Relaxed structures from a DFT study of these cases:
- Al on Ga's site with added F near the interface of amorphous HfO2 on amorphous InGaZnO4
- Al on Ga's site near the interface of amorphous HfO2 on amorphous InGaZnO4

They can include metastable forms and reference structures, such as a clean host or a free molecule. Learned potentials proposed many of the starting structures, and made any amorphous part.

A periodic cell (AlGa19Hf40In20O160Zn20, charge +1, net moment 1 μB), relaxed in r2SCAN:
260
Lattice="11 0 0 0 11 0 0 0 26.3517" pbc="T T T"
O 7.848 1.022 0.114
O 6.061 8.404 0.135
In 1.723 9.32 0.223
O 4.383 5.72 0.441
O 5.187 0.099 0.463
Ga 0.879 4.358 0.717
O 3.435 8.273 0.666
In 9.527 2.197 0.886
O 10.377 5.613 0.893
Zn 5.207 2.049 0.989
O 0.202 7.977 1.122
Zn 6.95 7.462 1.604
O 7.597 9.815 1.576
O 7.171 5.412 1.713
In 4.827 9.569 1.803
In 9.708 9.586 1.846
In 1.872 1.06 1.898
O 0.76 10.303 1.851
Zn 7.243 0.632 2.035
O 0.745 2.858 1.985
O 1.84 5.38 1.996
O 3.653 2.165 2.195
Ga 8.997 5.522 2.229
In 3.641 6.604 2.212
O 6.641 2.428 2.338
O 8.757 7.479 2.278
Ga 0.652 6.789 2.474
O 9.234 0.845 2.628
O 9.22 3.672 2.645
O 5.353 7.765 2.796
O 3.217 10.464 2.838
Zn 2.946 3.786 2.896
Zn 6.219 4.207 2.981
O 1.987 7.844 3.127
O 5.872 10.918 3.354
O 4.509 4.875 3.477
O 10.438 5.957 3.631
Ga 1.633 9.634 3.572
Zn 4.218 0.954 3.715
In 0.097 3.862 3.791
Zn 8.196 2.463 3.901
O 10.302 9.296 3.911
O 1.212 0.628 4.095
O 7.651 6.004 4.543
In 9.107 7.617 4.52
In 10.186 0.359 4.603
O 1.983 4.001 4.579
In 5.773 7.208 4.775
Ga 6.833 10.401 4.819
O 3.659 6.83 4.935
O 6.754 3.31 5.004
O 7.279 8.675 4.968
O 8.157 0.699 5.211
O 10.143 2.642 5.167
O 3.725 1.735 5.394
O 2.071 9.456 5.426
In 3.628 4.823 5.554
Ga 7.249 4.835 5.916
In 2.005 0.615 6.103
Zn 5.418 2.172 6.054
Ga 2.979 8.019 6.114
O 5.949 0.093 6.294
O 5.63 5.635 6.34
O 9.892 7.522 6.479
O 10.94 10.739 6.51
O 4.744 8.474 6.706
Zn 0.368 8.808 6.796
Ga 10.597 3.037 6.92
Ga 7.722 0.956 7.077
O 0.073 4.752 7.351
O 8.314 4.899 7.423
O 1.802 7.445 7.383
Ga 4.858 10.154 7.459
O 0.956 1.916 7.58
O 3.245 4.539 7.562
Ga 9.775 6.073 7.558
O 6.458 2.24 7.683
O 3.121 10.721 7.725
O 9.173 2.145 7.764
Zn 5.521 6.988 7.753
O 8.46 10.55 8.002
Zn 1.7 5.635 8.102
In 10.373 0.374 8.492
O 7.113 7.305 8.803
O 0.617 9.526 8.831
In 7.796 3.413 8.948
O 5.717 10.435 9.024
Zn 1.952 2.298 9.132
Ga 4.128 4.527 9.255
O 4.511 6.442 9.284
O 10.323 6.617 9.293
In 7.589 9.215 9.272
Ga 2.397 10.005 9.304
Zn 5.438 1.436 9.387
O 3.852 2.67 9.479
O 6.042 4.383 9.942
Ga 10.954 8.277 10.04
O 2.385 5.449 10.079
O 3.739 8.998 10.093
O 2.01 0.481 10.276
O 7.118 1.923 10.3
O 9.898 0.849 10.465
O 9.059 3.951 10.543
In 6.355 6.38 10.55
Ga 3.213 7.193 10.543
O 9.334 8.924 10.585
Ga 9.66 5.672 10.76
O 1.294 2.804 10.905
O 1.469 7.947 11.055
Al 4.992 9.988 11.075
O 4.926 0.742 11.219
O 6.747 9.504 11.193
In 8.055 0.43 11.399
Zn 0.501 0.531 11.545
In 3.259 1.866 11.537
Ga 1.698 4.449 11.602
O 8.19 6.424 11.573
Zn 6.611 3.168 11.752
O 0.017 5.242 11.898
O 4.648 6.799 11.873
O 3.531 3.977 12.006
In 9.758 3.115 12.384
In 8.698 8.451 12.579
O 0.277 9.922 12.614
O 4.41 9.549 12.718
O 7.85 2.055 12.904
Ga 4.457 5.249 12.87
Ga 1.095 8.321 12.967
O 6.175 4.506 13.077
O 10.815 1.567 13.201
O 8.328 10.486 13.221
O 2.697 1.018 13.341
O 2.069 6.688 13.42
O 10.446 7.45 13.357
O 1.291 3.928 13.548
Zn 5.578 8.302 13.461
Zn 7.78 5.744 13.642
O 7.25 7.59 13.747
O 9.423 4.548 13.926
Zn 10.276 10.742 14.014
Hf 0.259 5.677 14.087
Zn 3.352 10.317 14.121
Hf 1.466 2.14 14.438
Hf 7.51 0.936 14.722
O 4.272 5.503 14.693
O 1.917 8.859 14.712
O 5.713 2.254 15.102
Hf 3.017 7.125 15.26
O 4.748 8.201 15.27
Hf 5.681 4.227 15.395
O 0.721 0.324 15.54
O 7.37 5.173 15.584
O 9.027 10.885 15.58
O 8.524 2.367 15.737
O 6.123 10.826 15.743
O 2.932 2.624 15.833
O 1.671 5.646 15.818
O 0.171 2.832 15.911
O 10.222 6.015 15.858
O 3.412 10.702 16.046
Hf 9.197 4.289 16.165
Hf 4.538 1.267 16.519
Hf 10.104 1.197 16.652
Hf 1.345 9.732 16.697
Hf 5.826 9.045 16.765
O 7.521 8.096 16.917
O 2.416 7.856 17.122
O 10.816 8.278 17.11
O 5.417 4.31 17.333
Hf 1.781 3.373 17.439
Hf 0.594 6.417 17.412
O 10.879 4.35 17.64
O 8.304 4.665 17.928
O 5.076 7.41 17.894
O 10.495 10.612 17.901
O 5.848 1.478 18.047
Hf 9.054 8.805 18.122
Hf 6.739 6.132 18.172
O 9.328 2.016 18.34
O 3.472 2.308 18.267
O 2.281 10.271 18.335
O 2.109 5.166 18.536
O 5.113 9.919 18.537
O 1.027 1.945 18.555
O 7.965 10.431 18.612
Hf 3.544 8.507 19.005
Hf 5.214 3.231 19.145
O 8.111 7.226 19.186
Hf 9.811 3.837 19.299
O 10.588 6.135 19.305
Hf 9.631 0.464 19.674
Hf 2.542 0.858 19.661
O 5.827 5.319 19.709
O 1.664 7.79 19.684
Hf 6.294 0.255 19.757
O 9.974 8.885 19.996
O 6.831 2.524 20.171
O 4.543 1.278 20.373
Hf 1.384 5.778 20.352
O 8.611 4.832 20.529
O 0.484 0.197 20.618
O 2.967 9.937 20.617
O 0.434 4.033 20.691
O 4.258 7.61 20.66
O 9.648 2.264 20.8
O 4.156 3.839 20.782
Hf 9.26 6.753 20.887
O 8.083 0.2 20.971
Hf 0.798 9.135 21.028
O 2.256 2.009 21.368
O 5.966 9.924 21.454
Hf 4.671 5.724 21.584
Hf 7.56 3.548 21.729
O 0.163 7.035 21.749
Hf 0.368 2.26 21.87
O 7.884 7.838 21.868
O 2.543 5.935 21.977
Hf 4.167 9.224 22.246
Hf 4.112 2.34 22.302
O 6.51 5.198 22.286
Hf 7.876 9.786 22.41
O 2.065 8.694 22.612
O 10.033 9.573 22.588
O 4.006 0.229 22.836
O 6.157 2.428 22.88
O 8.959 5.647 22.868
O 5.08 7.382 23.095
O 4.144 4.292 23.205
O 8.689 2.912 23.296
Hf 1.522 6.957 23.434
O 0.587 0.828 23.459
O 0.394 3.416 23.517
Hf 7.247 6.709 23.55
O 8.485 0.126 24.06
O 7.241 8.753 24.135
O 3.245 2.131 24.288
Hf 9.677 4.435 24.362
Hf 10.386 10.434 24.38
O 3.959 9.268 24.515
O 6.1 0.308 24.559
Hf 7.274 2.006 24.572
O 0.09 6.037 24.611
O 2.951 6.34 24.701
Hf 4.099 0.248 24.854
O 5.891 5.832 24.891
O 0.58 8.652 24.892
Hf 1.188 2.082 24.998
Hf 3.994 4.356 25.167
O 8.48 6.32 25.276
Hf 4.576 7.415 25.306
O 5.565 3.064 25.721
O 8.243 3.568 25.67
Hf 7.24 10.024 25.773
O 10.769 0.835 25.935
O 10.751 3.371 25.923
Hf 10.137 7.281 25.874
O 9.272 9.265 25.949
O 2.266 3.693 26.02
O 2.365 0.393 26.109
Zn 6.848 4.821 26.252

A periodic cell (AlGa19Hf40In20O160Zn20), relaxed in r2SCAN:
260
Lattice="11 0 0 0 11 0 0 0 26.3517" pbc="T T T"
O 7.895 1.056 0.052
O 6.069 8.393 0.103
In 1.739 9.309 0.233
O 4.379 5.71 0.439
O 5.199 0.082 0.463
Ga 0.872 4.339 0.713
O 3.453 8.264 0.676
In 9.562 2.147 0.906
O 10.376 5.589 0.868
Zn 5.257 2.025 1.002
O 0.225 7.955 1.118
O 7.639 9.787 1.526
Zn 6.988 7.491 1.597
O 7.191 5.418 1.699
In 4.863 9.565 1.826
O 0.76 10.293 1.841
In 1.897 1.043 1.901
In 9.709 9.561 1.859
O 0.751 2.837 1.972
O 1.848 5.364 1.986
Zn 7.287 0.6 2.079
O 3.667 2.16 2.181
Ga 9.009 5.512 2.229
In 3.661 6.593 2.231
O 8.798 7.459 2.295
O 6.638 2.417 2.367
Ga 0.674 6.777 2.479
O 9.281 0.844 2.643
O 9.237 3.66 2.647
O 5.382 7.75 2.793
O 3.22 10.455 2.819
Zn 2.966 3.771 2.906
Zn 6.226 4.207 2.951
O 2.006 7.831 3.136
O 5.86 10.86 3.401
O 4.521 4.87 3.465
O 10.47 5.935 3.631
Ga 1.637 9.625 3.573
Zn 4.254 0.951 3.701
In 0.121 3.852 3.786
Zn 8.165 2.459 3.872
O 10.354 9.295 3.917
O 1.243 0.634 4.081
In 9.139 7.614 4.517
In 10.21 0.383 4.591
O 2.007 4.018 4.589
O 7.677 6.008 4.551
In 5.817 7.214 4.781
O 3.71 6.819 4.937
Ga 6.841 10.402 4.862
O 6.783 3.318 5.019
O 7.319 8.68 4.984
O 8.18 0.706 5.225
O 10.225 2.649 5.198
O 3.767 1.774 5.365
O 2.114 9.459 5.422
In 3.679 4.803 5.556
Ga 7.282 4.838 5.926
In 2.059 0.635 6.072
Zn 5.453 2.173 6.07
Ga 3.015 8.013 6.103
O 5.979 0.103 6.348
O 5.654 5.628 6.351
O 9.926 7.535 6.468
O 10.995 10.736 6.467
O 4.77 8.491 6.704
Zn 0.415 8.797 6.776
Ga 10.674 3.07 6.945
Ga 7.751 0.984 7.096
O 1.797 7.367 7.293
O 8.368 4.926 7.417
O 0.103 4.777 7.459
Ga 4.865 10.153 7.518
O 1.039 1.929 7.597
O 3.33 4.424 7.584
Ga 9.809 6.123 7.588
O 9.236 2.161 7.743
O 6.512 2.302 7.685
O 3.149 10.797 7.713
Zn 5.502 6.999 7.766
O 8.489 10.583 8.047
Zn 1.802 5.588 8.096
In 10.433 0.393 8.393
O 7.147 7.327 8.728
O 0.618 9.573 8.836
In 7.886 3.453 8.947
O 5.771 10.503 9.049
Zn 2.101 2.201 9.146
Ga 4.344 4.412 9.209
O 4.59 6.27 9.301
O 10.238 6.787 9.33
In 7.501 9.256 9.269
Ga 2.45 9.961 9.271
Zn 5.606 1.39 9.437
O 4.016 2.593 9.556
O 3.612 8.67 9.621
O 6.176 4.353 10.064
O 2.33 5.45 10.089
Ga 10.894 8.433 10.104
O 7.365 1.832 10.204
O 2.306 0.426 10.339
O 10.254 0.938 10.374
O 9.227 3.965 10.473
Ga 3.144 7.138 10.456
In 6.336 6.564 10.557
Ga 9.69 5.713 10.734
O 9.256 9.166 10.669
O 1.421 2.739 10.921
O 1.381 7.962 11.103
O 6.547 8.835 11.148
In 8.546 0.614 11.378
Zn 0.775 0.637 11.56
O 5.345 0.998 11.617
In 3.447 1.827 11.6
Ga 1.711 4.422 11.582
O 8.198 6.39 11.578
Zn 6.592 3.025 11.711
O 0.024 5.249 11.915
O 4.565 6.781 11.921
Al 5.775 10.287 11.929
O 3.498 3.936 12.086
In 9.879 3.26 12.398
In 8.487 8.386 12.507
O 0.267 9.969 12.523
O 7.401 10.574 12.832
O 8.028 2.143 12.855
Ga 4.492 5.197 12.856
O 4.517 9.644 12.914
Ga 1.02 8.33 12.954
O 10.807 1.576 13.143
O 6.173 4.415 13.124
O 2.633 1.01 13.34
O 10.345 7.506 13.359
O 1.981 6.712 13.464
Zn 5.388 8.034 13.468
O 1.19 3.934 13.583
Zn 7.739 5.697 13.647
O 7.168 7.533 13.802
O 9.39 4.587 13.966
Zn 10.442 10.733 13.984
Hf 0.206 5.729 14.116
Zn 3.3 10.33 14.199
Hf 1.422 2.157 14.456
Hf 7.315 1.015 14.574
O 4.254 5.526 14.684
O 1.861 8.89 14.709
O 5.591 2.257 15.053
O 8.936 10.92 15.147
Hf 2.952 7.123 15.269
O 4.681 8.188 15.316
Hf 5.642 4.239 15.397
O 0.653 0.319 15.505
O 7.327 5.181 15.637
O 8.349 2.359 15.711
O 6.074 10.844 15.747
O 1.629 5.641 15.829
O 2.849 2.62 15.859
O 0.028 2.772 15.903
O 10.178 6.009 15.902
O 3.332 10.727 16.107
Hf 9.165 4.261 16.178
Hf 9.922 1.145 16.5
Hf 4.502 1.264 16.55
Hf 1.287 9.737 16.726
Hf 5.809 9.038 16.766
O 7.485 8.044 16.916
O 2.367 7.86 17.128
O 10.78 8.253 17.12
O 5.362 4.276 17.332
Hf 0.571 6.405 17.441
Hf 1.748 3.35 17.498
O 10.87 4.329 17.637
O 10.437 10.605 17.745
O 8.288 4.621 17.942
O 5.065 7.407 17.91
O 5.844 1.478 18.042
Hf 9.016 8.742 18.131
Hf 6.726 6.109 18.151
O 9.321 1.973 18.252
O 3.457 2.273 18.272
O 2.199 10.262 18.372
O 5.081 9.927 18.516
O 7.94 10.402 18.522
O 2.095 5.14 18.554
O 1.012 1.995 18.691
Hf 3.527 8.5 19.021
Hf 5.21 3.216 19.16
O 8.102 7.184 19.201
Hf 9.81 3.76 19.285
O 10.57 6.136 19.307
Hf 9.672 0.408 19.609
Hf 6.304 0.248 19.744
Hf 2.548 0.843 19.699
O 5.824 5.293 19.695
O 1.653 7.771 19.692
O 9.977 8.995 19.939
O 6.836 2.504 20.169
O 4.553 1.272 20.376
Hf 1.368 5.768 20.376
O 8.614 4.762 20.516
O 0.509 0.173 20.605
O 2.997 9.927 20.615
O 9.684 2.188 20.729
O 0.394 4.04 20.72
O 4.255 7.594 20.656
O 4.153 3.827 20.791
O 8.111 0.155 20.893
Hf 9.245 6.656 20.915
Hf 0.777 9.128 21.042
O 2.259 2 21.392
O 5.984 9.919 21.438
Hf 4.663 5.718 21.593
Hf 7.531 3.539 21.745
O 0.143 7.022 21.743
Hf 0.362 2.236 21.865
O 7.915 7.82 21.856
O 2.537 5.927 21.983
Hf 4.12 2.331 22.326
O 6.505 5.204 22.277
Hf 4.18 9.222 22.259
Hf 7.904 9.773 22.382
O 2.076 8.684 22.596
O 10.082 9.545 22.556
O 4.03 0.22 22.84
O 8.943 5.614 22.846
O 6.157 2.422 22.878
O 5.087 7.381 23.088
O 8.725 2.876 23.244
O 4.146 4.288 23.212
O 0.603 0.811 23.44
O 0.405 3.393 23.512
Hf 1.527 6.961 23.454
Hf 7.242 6.721 23.563
O 8.52 0.109 23.998
O 7.254 8.763 24.104
O 3.263 2.116 24.295
Hf 9.687 4.414 24.344
Hf 10.401 10.41 24.369
O 3.962 9.261 24.51
O 6.125 0.305 24.564
Hf 7.32 1.987 24.575
O 0.088 6.016 24.589
O 2.949 6.34 24.7
Hf 4.128 0.238 24.872
O 5.89 5.833 24.887
O 0.616 8.62 24.881
Hf 1.199 2.057 24.992
Hf 4 4.344 25.181
O 8.488 6.357 25.246
Hf 4.58 7.413 25.328
O 8.222 3.617 25.586
O 5.566 3.062 25.731
Hf 7.273 10.02 25.787
O 10.8 0.793 25.911
O 10.736 3.331 25.917
Hf 10.155 7.268 25.867
O 9.304 9.247 25.899
O 2.251 3.69 25.997
O 2.385 0.38 26.105
Zn 6.835 4.817 26.257

A periodic cell (AlGa19Hf40In20O160Zn20), relaxed in HSE06:
260
Lattice="11 0 0 0 11 0 0 0 26.3517" pbc="T T T"
O 7.907 1.086 0.059
O 6.057 8.425 0.112
In 1.716 9.331 0.245
O 4.361 5.738 0.428
O 5.191 0.102 0.483
Ga 0.858 4.332 0.715
O 3.431 8.293 0.66
In 9.588 2.117 0.919
O 10.392 5.613 0.876
Zn 5.224 2.039 1.01
O 0.189 7.978 1.125
O 7.673 9.801 1.511
Zn 6.964 7.477 1.582
O 7.185 5.415 1.674
In 4.845 9.571 1.809
In 1.887 1.038 1.917
In 9.701 9.525 1.875
O 0.74 10.298 1.863
O 0.745 2.83 1.982
O 1.839 5.363 1.981
Zn 7.269 0.607 2.061
O 3.64 2.155 2.215
Ga 9 5.51 2.21
In 3.628 6.614 2.187
O 8.767 7.443 2.317
O 6.596 2.421 2.391
Ga 0.644 6.765 2.46
O 9.235 3.673 2.631
O 9.247 0.891 2.685
O 5.345 7.75 2.775
O 3.207 10.444 2.821
Zn 2.957 3.79 2.904
Zn 6.193 4.224 2.913
O 1.98 7.827 3.105
O 5.858 10.841 3.399
O 4.503 4.906 3.472
O 10.46 5.928 3.629
Ga 1.64 9.617 3.571
Zn 4.241 0.929 3.713
Zn 8.154 2.455 3.845
In 0.098 3.848 3.79
O 10.277 9.287 3.932
O 1.216 0.6 4.107
O 7.642 5.979 4.538
In 9.095 7.589 4.521
In 10.188 0.361 4.604
O 1.988 4.012 4.585
In 5.772 7.175 4.74
Ga 6.835 10.367 4.853
O 3.664 6.842 4.956
O 7.264 8.633 4.985
O 6.783 3.26 5.054
O 10.2 2.642 5.194
O 8.174 0.648 5.254
O 3.741 1.682 5.409
O 2.054 9.428 5.426
In 3.615 4.848 5.557
Ga 7.244 4.811 5.902
In 2.013 0.605 6.096
Zn 5.434 2.143 6.071
Ga 2.99 8.024 6.14
O 5.972 0.069 6.34
O 5.622 5.612 6.312
O 9.899 7.489 6.466
O 10.951 10.732 6.507
O 4.738 8.466 6.729
Zn 0.365 8.784 6.771
Ga 10.622 3.044 6.944
Ga 7.733 0.96 7.097
O 0.053 4.756 7.441
O 8.31 4.888 7.409
O 1.801 7.43 7.387
Ga 4.865 10.134 7.48
O 0.987 1.915 7.596
O 3.276 4.526 7.575
Ga 9.742 6.083 7.594
O 6.461 2.222 7.719
Zn 5.543 6.961 7.736
O 3.12 10.69 7.709
O 9.182 2.163 7.774
Zn 1.723 5.615 8.103
O 8.441 10.59 8.101
In 10.384 0.377 8.444
O 7.171 7.284 8.707
O 0.58 9.525 8.848
In 7.776 3.45 8.932
O 5.715 10.376 9.06
Zn 2.009 2.276 9.159
Ga 4.182 4.547 9.27
O 4.486 6.459 9.271
O 10.226 6.659 9.338
In 7.533 9.193 9.287
Ga 2.361 9.995 9.274
Zn 5.478 1.376 9.448
O 3.916 2.692 9.547
O 6.084 4.498 9.995
O 2.39 5.404 10.121
Ga 10.876 8.32 10.071
O 3.627 8.941 10.074
O 2.103 0.482 10.262
O 7.136 1.966 10.307
O 10.062 0.911 10.399
O 8.959 3.965 10.63
In 6.305 6.613 10.56
Ga 3.146 7.15 10.559
O 9.251 9.007 10.607
Ga 9.593 5.687 10.794
O 1.334 2.763 10.943
O 1.375 7.899 11.068
O 6.406 8.799 11.079
Al 4.899 9.826 11.082
O 4.96 0.591 11.233
In 8.302 0.686 11.377
Zn 0.621 0.619 11.553
In 3.371 1.83 11.554
Ga 1.694 4.408 11.637
O 8.151 6.447 11.62
Zn 6.789 3.389 11.7
O 10.976 5.203 11.902
O 4.529 6.732 11.886
O 3.481 3.905 12.15
In 9.859 3.247 12.48
In 8.592 8.459 12.558
O 0.267 9.949 12.556
O 4.28 9.469 12.725
O 7.934 2.181 12.901
Ga 4.449 5.215 12.892
Ga 1.042 8.329 12.955
O 8.066 10.514 13.013
O 10.781 1.574 13.193
O 6.178 4.539 13.155
O 2.646 1.026 13.315
O 2.001 6.701 13.44
O 10.383 7.487 13.355
Zn 5.531 8.292 13.457
O 1.163 3.924 13.59
Zn 7.745 5.815 13.725
O 7.227 7.655 13.836
O 9.383 4.619 13.993
Zn 10.296 10.735 13.96
Hf 0.222 5.732 14.126
Zn 3.3 10.32 14.115
Hf 1.443 2.127 14.461
Hf 7.433 0.978 14.632
O 4.248 5.513 14.718
O 1.858 8.866 14.717
O 5.665 2.266 15.084
Hf 2.99 7.148 15.252
O 4.717 8.218 15.296
Hf 5.666 4.244 15.406
O 8.979 10.898 15.383
O 0.678 0.323 15.506
O 8.45 2.366 15.717
O 7.342 5.204 15.674
O 6.1 10.838 15.722
O 2.887 2.621 15.844
O 1.644 5.68 15.816
O 0.117 2.795 15.936
O 10.202 6.021 15.91
O 3.36 10.739 16.032
Hf 9.185 4.28 16.195
Hf 4.53 1.261 16.525
Hf 10.016 1.166 16.571
Hf 1.33 9.745 16.703
Hf 5.844 9.035 16.758
O 7.523 8.057 16.931
O 2.413 7.87 17.121
O 10.818 8.269 17.125
O 5.393 4.29 17.341
Hf 0.602 6.417 17.436
Hf 1.768 3.354 17.476
O 10.886 4.344 17.648
O 10.496 10.611 17.808
O 5.1 7.412 17.898
O 5.856 1.475 18.041
O 8.312 4.624 17.96
Hf 9.053 8.761 18.13
Hf 6.752 6.112 18.158
O 9.343 1.979 18.295
O 3.479 2.284 18.256
O 2.275 10.274 18.339
O 2.105 5.153 18.543
O 5.115 9.924 18.503
O 7.975 10.408 18.555
O 1.041 1.989 18.66
Hf 3.556 8.509 19.006
Hf 5.223 3.215 19.153
O 8.133 7.193 19.199
Hf 9.836 3.77 19.299
O 10.595 6.143 19.315
Hf 9.684 0.408 19.638
Hf 6.321 0.254 19.738
Hf 2.566 0.848 19.68
O 5.846 5.296 19.701
O 1.677 7.779 19.678
O 9.993 8.983 19.961
O 6.844 2.51 20.173
O 4.564 1.276 20.367
Hf 1.382 5.774 20.362
O 8.645 4.771 20.533
O 0.538 0.172 20.607
O 3.006 9.927 20.606
O 9.724 2.19 20.741
O 0.425 4.042 20.721
O 4.269 7.6 20.651
O 4.18 3.831 20.793
O 8.115 0.171 20.915
Hf 9.261 6.68 20.907
Hf 0.808 9.127 21.026
O 2.281 2.003 21.383
O 5.995 9.924 21.433
Hf 4.672 5.726 21.59
Hf 7.526 3.561 21.739
O 0.166 7.034 21.736
Hf 0.39 2.241 21.868
O 7.926 7.83 21.864
O 2.548 5.935 21.974
Hf 4.194 9.231 22.246
Hf 4.131 2.336 22.32
O 6.51 5.223 22.285
Hf 7.908 9.78 22.384
O 2.086 8.691 22.593
O 10.076 9.56 22.569
O 4.048 0.232 22.843
O 6.168 2.439 22.889
O 8.948 5.634 22.85
O 5.089 7.396 23.082
O 8.733 2.886 23.219
O 4.147 4.288 23.21
Hf 1.538 6.967 23.436
O 0.606 0.822 23.451
O 0.41 3.393 23.523
Hf 7.249 6.736 23.56
O 8.515 0.122 24.012
O 7.247 8.78 24.106
O 3.254 2.115 24.297
Hf 9.691 4.422 24.322
Hf 10.404 10.416 24.367
O 3.975 9.277 24.497
O 6.125 0.33 24.591
Hf 7.342 1.993 24.558
O 0.099 6.027 24.579
O 2.958 6.353 24.689
Hf 4.13 0.246 24.871
O 5.889 5.867 24.889
O 0.626 8.639 24.89
Hf 1.2 2.066 24.997
Hf 3.982 4.369 25.172
O 8.5 6.385 25.242
Hf 4.58 7.437 25.312
O 8.202 3.645 25.526
O 5.535 3.103 25.762
Hf 10.164 7.281 25.846
Hf 7.288 10.035 25.782
O 10.811 0.796 25.921
O 10.714 3.332 25.93
O 9.309 9.251 25.879
O 2.238 3.7 25.997
O 2.386 0.38 26.125
Zn 6.813 4.803 26.235
